Calculated properties

Cu<sub>4</sub>Zn<sub>2</sub>Ge (space group Cmmm, #65) / r2SCAN / zinc electric field gradient (V<sub>zz</sub>): -6.95 ×10²¹ V/m² / EFG asymmetry parameter η at the Zn site: 0.72 / absolute value of the nuclear quadrupole coupling constant of zinc: 20.5 MHz / highest zero-field quadrupole resonance frequency of the Zn nuclei: 5.68 MHz / germanium electric field gradient (V<sub>zz</sub>): 8.93 ×10²¹ V/m² / EFG asymmetry parameter η at the Ge site: 0.87
Ba<sub>3</sub>In<sub>2</sub>Sn<sub>4</sub> (space group C2/m, #12) / r2SCAN / indium electric field gradient (V<sub>zz</sub>): 7.24 ×10²¹ V/m² / EFG asymmetry parameter η at the In site: 0.72 / absolute value of the nuclear quadrupole coupling constant of indium: 135 MHz / highest zero-field quadrupole resonance frequency of the In nuclei: 21.5 MHz
Ta<sub>2</sub>Nb<sub>5</sub>Pd<sub>2</sub> (space group P-1, #2) / r2SCAN / tantalum electric field gradient (V<sub>zz</sub>): 12.4 ×10²¹ V/m² / EFG asymmetry parameter η at the Ta site: 0.32 / absolute value of the nuclear quadrupole coupling constant of tantalum: 948 MHz / highest zero-field quadrupole resonance frequency of the Ta nuclei: 201 MHz / palladium electric field gradient (V<sub>zz</sub>): -2.61 ×10²¹ V/m² / EFG asymmetry parameter η at the Pd site: 0.70
BaCeInBr<sub>6</sub> (space group P-31c, #163) / r²SCAN+U / barium electric field gradient (V<sub>zz</sub>): 4.66 ×10²¹ V/m² / EFG asymmetry parameter η at the Ba site: 0.00 / absolute value of the nuclear quadrupole coupling constant of barium: 26.6 MHz / highest zero-field quadrupole resonance frequency of the Ba nuclei: 13.3 MHz / indium electric field gradient (V<sub>zz</sub>): 1.22 ×10²¹ V/m² / EFG asymmetry parameter η at the In site: 0.00